Computed values

r2SCAN+rVV10 run on Br6InNa2Y (R3) finished: principal EFG component V_zz at the Y site = -0.197 ×10²¹ V/m², yttrium electric field gradient (EFG) asymmetry parameter = 0.00, principal EFG component V_zz at the In site = 2.15 ×10²¹ V/m², indium electric field gradient (EFG) asymmetry parameter = 0.00, magnitude of e²qQ/h at the In site = 40.1 MHz, frequency of the uppermost In NQR line = 6.69 MHz
r²SCAN run on YFeNiP2 (I-4m2) finished: principal EFG component V_zz at the Y site = -2.31 ×10²¹ V/m², yttrium electric field gradient (EFG) asymmetry parameter = 0.00, principal EFG component V_zz at the Fe site = 0.45 ×10²¹ V/m², iron electric field gradient (EFG) asymmetry parameter = 0.00, principal EFG component V_zz at the Ni site = -0.67 ×10²¹ V/m², nickel electric field gradient (EFG) asymmetry parameter = 0.00
r2SCAN+U run on BaFe4HoO7 (P1) finished: principal EFG component V_zz at the Ba site = -8.80 ×10²¹ V/m², barium electric field gradient (EFG) asymmetry parameter = 0.64, magnitude of e²qQ/h at the Ba site = 50.2 MHz, frequency of the uppermost Ba NQR line = 26.8 MHz
r²SCAN run on Hf2CP (P63/mmc) finished: principal EFG component V_zz at the Hf site = -4.71 ×10²¹ V/m², hafnium electric field gradient (EFG) asymmetry parameter = 0.00, magnitude of e²qQ/h at the Hf site = 384 MHz, frequency of the uppermost Hf NQR line = 82.2 MHz, principal EFG component V_zz at the C site = 0.25 ×10²¹ V/m², carbon electric field gradient (EFG) asymmetry parameter = 0.00
r²SCAN run on AgGa2Zn8 (C2/m) finished: principal EFG component V_zz at the Ag site = 3.92 ×10²¹ V/m², silver electric field gradient (EFG) asymmetry parameter = 0.67, principal EFG component V_zz at the Ga site = -7.58 ×10²¹ V/m², gallium electric field gradient (EFG) asymmetry parameter = 0.51, magnitude of e²qQ/h at the Ga site = 31.3 MHz, frequency of the uppermost Ga NQR line = 16.3 MHz
r²SCAN run on C3OS3Sc8 (R-3m) finished: principal EFG component V_zz at the S site = -2.23 ×10²¹ V/m², sulfur electric field gradient (EFG) asymmetry parameter = 0.42, magnitude of e²qQ/h at the S site = 3.74 MHz, frequency of the uppermost S NQR line = 1.92 MHz
r2SCAN+U+rVV10 run on Cl6LiMoRb (C2) finished: principal EFG component V_zz at the Rb site = -3.30 ×10²¹ V/m², rubidium electric field gradient (EFG) asymmetry parameter = 0.11, magnitude of e²qQ/h at the Rb site = 10.7 MHz, frequency of the uppermost Rb NQR line = 5.34 MHz, principal EFG component V_zz at the Li site = 0.034 ×10²¹ V/m², lithium electric field gradient (EFG) asymmetry parameter = 0.43
r²SCAN run on Ca2O12Sc6Sr (P-3) finished: principal EFG component V_zz at the Sr site = 21.1 ×10²¹ V/m², strontium electric field gradient (EFG) asymmetry parameter = 0.00, magnitude of e²qQ/h at the Sr site = 155 MHz, frequency of the uppermost Sr NQR line = 25.9 MHz, principal EFG component V_zz at the Ca site = -3.83 ×10²¹ V/m², calcium electric field gradient (EFG) asymmetry parameter = 0.00
r²SCAN run on LaMgAu4Al2 (R-3m) finished: principal EFG component V_zz at the La site = -0.28 ×10²¹ V/m², lanthanum electric field gradient (EFG) asymmetry parameter = 0.00, magnitude of e²qQ/h at the La site = 1.41 MHz, frequency of the uppermost La NQR line = 0.302 MHz, principal EFG component V_zz at the Mg site = 0.56 ×10²¹ V/m², magnesium electric field gradient (EFG) asymmetry parameter = 0.00
r²SCAN run on Mg5AgAl (C2/c) finished: principal EFG component V_zz at the Ag site = -6.71 ×10²¹ V/m², silver electric field gradient (EFG) asymmetry parameter = 0.24, principal EFG component V_zz at the Al site = 1.50 ×10²¹ V/m², aluminum electric field gradient (EFG) asymmetry parameter = 0.22, magnitude of e²qQ/h at the Al site = 5.30 MHz, frequency of the uppermost Al NQR line = 1.58 MHz
r²SCAN run on HfMg4Sc5 (P4/mmm) finished: principal EFG component V_zz at the Hf site = 9.49 ×10²¹ V/m², hafnium electric field gradient (EFG) asymmetry parameter = 0.00, magnitude of e²qQ/h at the Hf site = 773 MHz, frequency of the uppermost Hf NQR line = 166 MHz
r²SCAN run on ErMn2Si2 (I4/mmm) finished: principal EFG component V_zz at the Mn site = 0.92 ×10²¹ V/m², manganese electric field gradient (EFG) asymmetry parameter = 0.00, magnitude of e²qQ/h at the Mn site = 7.32 MHz, frequency of the uppermost Mn NQR line = 2.20 MHz, principal EFG component V_zz at the Si site = 1.64 ×10²¹ V/m², silicon electric field gradient (EFG) asymmetry parameter = 0.00
r²SCAN run on AuGaNb (P21/m) finished: principal EFG component V_zz at the Nb site = -4.41 ×10²¹ V/m², niobium electric field gradient (EFG) asymmetry parameter = 0.82, magnitude of e²qQ/h at the Nb site = 34.1 MHz, frequency of the uppermost Nb NQR line = 5.36 MHz, principal EFG component V_zz at the Ga site = 6.36 ×10²¹ V/m², gallium electric field gradient (EFG) asymmetry parameter = 0.68
r²SCAN run on AsMgPd14 (Amm2) finished: principal EFG component V_zz at the Mg site = -1.03 ×10²¹ V/m², magnesium electric field gradient (EFG) asymmetry parameter = 0.96, magnitude of e²qQ/h at the Mg site = 4.94 MHz, frequency of the uppermost Mg NQR line = 1.31 MHz, principal EFG component V_zz at the As site = 5.24 ×10²¹ V/m², arsenic electric field gradient (EFG) asymmetry parameter = 0.45
r2SCAN+rVV10 run on Te7Y4 (P-42m) finished: principal EFG component V_zz at the Y site = 2.67 ×10²¹ V/m², yttrium electric field gradient (EFG) asymmetry parameter = 0.30
r²SCAN run on Fe14GeZn (Cmmm) finished: principal EFG component V_zz at the Zn site = 3.96 ×10²¹ V/m², zinc electric field gradient (EFG) asymmetry parameter = 0.12, magnitude of e²qQ/h at the Zn site = 11.7 MHz, frequency of the uppermost Zn NQR line = 3.50 MHz, principal EFG component V_zz at the Ge site = -1.81 ×10²¹ V/m², germanium electric field gradient (EFG) asymmetry parameter = 0.63
r2SCAN+rVV10 run on KSrAsCl6 (P312) finished: principal EFG component V_zz at the Cl site = 13.2 ×10²¹ V/m², chlorine electric field gradient (EFG) asymmetry parameter = 0.27, magnitude of e²qQ/h at the Cl site = 26.1 MHz, frequency of the uppermost Cl NQR line = 13.2 MHz
r²SCAN run on AlMg6Sn (P4/mmm) finished: principal EFG component V_zz at the Al site = -0.41 ×10²¹ V/m², aluminum electric field gradient (EFG) asymmetry parameter = 0.00, magnitude of e²qQ/h at the Al site = 1.47 MHz, frequency of the uppermost Al NQR line = 0.440 MHz, principal EFG component V_zz at the Sn site = 3.13 ×10²¹ V/m², tin electric field gradient (EFG) asymmetry parameter = 0.00
r²SCAN run on CdLaOSb (P4/nmm) finished: principal EFG component V_zz at the Sb site = 10.8 ×10²¹ V/m², antimony electric field gradient (EFG) asymmetry parameter = 0.00, magnitude of e²qQ/h at the Sb site = 142 MHz, frequency of the uppermost Sb NQR line = 42.5 MHz, principal EFG component V_zz at the O site = -0.39 ×10²¹ V/m², oxygen electric field gradient (EFG) asymmetry parameter = 0.00
r²SCAN run on Y3Fe (Pnma) finished: principal EFG component V_zz at the Fe site = -2.33 ×10²¹ V/m², iron electric field gradient (EFG) asymmetry parameter = 0.55
r²SCAN run on CuLaPdSi2 (I-4m2) finished: principal EFG component V_zz at the La site = 1.40 ×10²¹ V/m², lanthanum electric field gradient (EFG) asymmetry parameter = 0.00, magnitude of e²qQ/h at the La site = 6.96 MHz, frequency of the uppermost La NQR line = 1.49 MHz, principal EFG component V_zz at the Pd site = -0.65 ×10²¹ V/m², palladium electric field gradient (EFG) asymmetry parameter = 0.00
r²SCAN run on N8Sc3TaZr3 (R-3m) finished: principal EFG component V_zz at the Sc site = 0.73 ×10²¹ V/m², scandium electric field gradient (EFG) asymmetry parameter = 0.49, magnitude of e²qQ/h at the Sc site = 3.90 MHz, frequency of the uppermost Sc NQR line = 0.814 MHz, principal EFG component V_zz at the Zr site = 1.86 ×10²¹ V/m², zirconium electric field gradient (EFG) asymmetry parameter = 0.93
r²SCAN run on O12Sr3Ta4 (Im-3) finished: principal EFG component V_zz at the Sr site = -1.93 ×10²¹ V/m², strontium electric field gradient (EFG) asymmetry parameter = 0.06, magnitude of e²qQ/h at the Sr site = 14.2 MHz, frequency of the uppermost Sr NQR line = 2.37 MHz, principal EFG component V_zz at the Ta site = 10.1 ×10²¹ V/m², tantalum electric field gradient (EFG) asymmetry parameter = 0.00
r²SCAN run on AgAsO6V (C2/c) finished: principal EFG component V_zz at the Ag site = -9.51 ×10²¹ V/m², silver electric field gradient (EFG) asymmetry parameter = 0.20, principal EFG component V_zz at the V site = -6.26 ×10²¹ V/m², vanadium electric field gradient (EFG) asymmetry parameter = 0.75, magnitude of e²qQ/h at the V site = 7.87 MHz, frequency of the uppermost V NQR line = 1.58 MHz